Calculated properties

1. the first transition state in the aqueous cleavage of the Si-Si bond of SiH2(OH)-SiH2SiH3 (a cluster model of silicon) by HF, 3 further explicit waters, etchant at 1 mol/L, associative path; at this point: Si-F forms and H transfer: ωB97M-V/SMD//B3LYP-D4 Wiberg bond order (WBO) of the silicon–silicon bond to the leaving group 0.95, IAO atomic charge at the Si centre 0.91 e, IAO atomic charge on the departing Si atom 0.16 e, Wiberg bond index of the forming Si–F bond 0.19
2. the transition state in the aqueous oxidation of the Si-Si bond of SiH(SiH3)2-SiH3 (a cluster model of silicon) by H2O2 with HCl, 3 further explicit waters, etchant at 1 mol/L, its parts already together, one-step oxidation; at this point: 2 Si-O bonds form, Si-Si breaks, O-O breaks and H transfer: ωB97M-V/SMD//B3LYP-D4 Wiberg bond order (WBO) of the silicon–silicon bond to the leaving group 0.76, IAO atomic charge at the Si centre 0.04 e, IAO atomic charge on the departing Si atom 0.55 e, Wiberg bond index of the forming Si–O bond 0.16